Compound; Space group; Theory; Field gradient Vzz (O) [×10²¹ V/m²]; Field gradient's asymmetry (O); Quadrupole coupling size (O) [MHz]; Highest NQR line (O) [MHz]
RbH2PO2; Pnma; r2SCAN meta-GGA; 7.18; 0.20; 4.45; 1.32